First-principles data

r2SCAN meta-GGA gives Sn at the Hf position in cubic HfN (Fm-3m) (remark: not checked against measurements) a defect formation energy of dissolved Sn, chemical potentials fixed by bulk Sn and bulk Hf of 6.62 eV.
r2SCAN meta-GGA predicts that Nb diffusing by the vacancy mechanism in tetragonal Ti<sub>2</sub>N (P4<sub>2</sub>/mnm) (Ti sublattice, paired with V_Ti, rich limits at the elemental references or the onset of spontaneous vacancy formation, other compounds not considered) (remark: this method missed its lab check; diffusion in real samples may be far faster) has an E<sub>a</sub> for diffusion, equilibrium c<sub>v</sub>, Ti-rich of 6.56 eV and an E<sub>a</sub> for diffusion, equilibrium c<sub>v</sub>, N-rich of 4.36 eV.
RPBE//rev-vdW-DF2 gives the reaction Ru(Me-amd)2(CO)2* → Ru(Me-amd)2(CO)* + CO* on Ru(0001) precovered with 5.0 O per nm² (1.59 nm² cell, Me-amd: N,N'-dimethylacetamidinate) an apparent activation energy relative to the gas-phase reactant of 0.82 eV.
DD-r2SCAN predicts that a missing O atom in theta-Al<sub>2</sub>O<sub>3</sub> (C2/m) (O site in a shell of 3 Al, mean radius 1.83 Å, charge states +2 and +1 with net moments of 0 μB and 1 μB respectively) (remark: one charge is never the lowest (negative U); such values missed their lab check) has a vertical emission energy for radiative electron capture at charge state +2 of 1.55 eV, a vertical photoionisation energy for electron release from charge state +1 of 6.47 eV, a vertical optical emission energy, defect to valence band, charge +1 before capture of 2.18 eV and a vertical valence-band-to-defect transition energy, initial charge +2 of 7.10 eV.
LAK on r2SCAN geometries gives MgZnO<sub>2</sub> (Pmc2₁) with 12.5% Nb substitution for Mg (2.6×10²¹ cm⁻³) (periodically doped ordered alloy, neutral impurities, r2SCAN cell parameters from before doping, excluding SOC) (remark: not checked against measurements) an energy shift of the top of the valence band on doping, with the cores of the host atoms lined up of -0.138 eV, a VBM spectral weight of 89 %, a Nb share of the VB edge of 0.7 %, a spin splitting at the top of the valence band (E<sub>minority</sub> − E<sub>majority</sub>) of 0.020 eV, a ΔE<sub>C</sub> on doping (host-core aligned) of -0.083 eV and a Bloch spectral weight of the CB edge of 95 %.
rev-vdW-DF2 gives MoF<sub>5</sub> on C<sub>2</sub>H<sub>5</sub>/Mo(110) at a precoverage of 3.6 C<sub>2</sub>H<sub>5</sub>/nm² (surface cell area 1.12 nm²) (remark: this method missed its lab check on clean surfaces; it may split as it lands) an adsorption energy ΔE<sub>ads</sub> (exothermic negative) of -4.26 eV.
r2SCAN meta-GGA predicts that a Zn atom (bonded to 4 O; 2.86 Å from the defect) at an O vacancy (charge +2; the missing O was bonded to 1 Ga and 3 Zn; nearest metals Zn at 2.1 Å, Ga at 2.3 Å, Zn at 2.5 Å, Zn at 2.7 Å and Zn at 2.9 Å) in amorphous Ga-Zn-O with Ga:Zn = 1:2 (remark: not checked against measurements; a learned potential made the glass; includes a lasting rearrangement of the glass; without the cell's charged background, about 0.2 eV higher per unit of positive charge; with the core hole its sign may differ) has an initial-state zinc 1s core-electron binding energy minus its mean value in the film without defects of 0.57 eV and a change in the atom's initial-state Zn 1s binding energy on introducing the defect of 0.21 eV.
optB88-vdW//rev-vdW-DF2 gives bond scission in Ta(NH<sub>2</sub>)I<sub>5</sub>* to give TaI<sub>5</sub>* and NH<sub>2</sub>* on the N-terminated ε-TaN(10-11) slab (remark: the same calculation in rev-vdW-DF2 missed its lab check; the path may rise further; only an estimate, as no saddle converged; a reactant or product has no intact minimum) an activation energy (E<sub>a</sub>) relative to the adsorbed reactant state of 0.22 eV.
RPBE//rev-vdW-DF2 predicts that the reaction MoF<sub>5</sub>(a) + Si(a) → MoF<sub>4</sub>(a) + SiF(a) on Mo/Si-terminated (110) tetragonal MoSi<sub>2</sub> (remark: this method puts whole depositions too far uphill) has a reaction energy relative to isolated adsorbed species, without coadsorbate interactions of -0.86 eV.
HSE06 hybrid DFT gives C_i point defect near the interface of a-Al<sub>2</sub>O<sub>3</sub> on a-InGa<sub>3</sub>Zn<sub>2</sub>O<sub>8</sub> (0.8 Å into the amorphous InGa3Zn2O8 from interface 2, bonded to 1 Ga + 2 O at charge +2, bonded to 1 Ga + 1 In + 1 O at charge 0) (remark: one site in one model; one charge is only metastable; the glass itself may hold the carrier; includes a wider rearrangement of the stack; this method missed its lab check) a (+2/0) charge transition level above the a-InGa<sub>3</sub>Zn<sub>2</sub>O<sub>8</sub> VBM of 3.52 eV, a CTL (+2/0) depth below the a-InGa<sub>3</sub>Zn<sub>2</sub>O<sub>8</sub> CBM of -0.66 eV, a (+2/0) charge transition level above the a-Al<sub>2</sub>O<sub>3</sub> VBM of 3.14 eV and a CTL (+2/0) depth below the a-Al<sub>2</sub>O<sub>3</sub> CBM of 2.29 eV.
r2SCAN molecular dynamics gives one impact of a neutral 25 eV Ar atom on free monolayer of h-BN (incident along the normal, aimed at a point 0.1 Å from the middle of the widest gap between the top atoms, on a line that passes 1.35 Å from N at the top and 1.38 Å from B at the top, slab at 0 K) (remark: not checked against measurements; one trajectory, not a mean) a kinetic energy of the reflected argon atom of 1.33 eV, an energy ratio E<sub>1</sub>/E<sub>0</sub> of the scattered Ar projectile of 5.3 %, a final polar angle of the scattered Ar atom relative to the surface normal of 6 degrees and a scattering angle of reflected Ar relative to the incident direction of 174 degrees.
harmonic transition-state theory on optB88-vdW//rev-vdW-DF2 gives the reaction Co(acac)3* → Co(CH3C(O)CHC(CH2)O)(acac)2* + H* on Si-terminated CoSi2(111) precovered with 4.0 I per nm² (1.49 nm² cell, acac: acetylacetonate) (remark: the same calculation in rev-vdW-DF2 missed its lab check on clean surfaces' barriers; may be too fast, as any rise to the separated fragments isn't counted) a 200 °C forward rate constant, log10(k/s⁻¹) of -4.0, a 300 °C forward rate constant, log10(k/s⁻¹) of -1.1, a 400 °C forward rate constant, log10(k/s⁻¹) of 0.9 and a log10 of the probability of reaction per impinging gas molecule at 300 °C, provided the layer does not block it of -8.9.